compound & symmetry & functional & remark & alloy formation enthalpy from the Pm-3m parent compounds Au$_{3}$Cu and Hg$_{3}$Cu [meV atom⁻¹] \\
\hline
HgAu$_{5}$Cu$_{2}$ & I4/mmm, no. 139 & r2SCAN+SOC & doubtful: the cell and its end members may not have kept one structure & -5.168 \\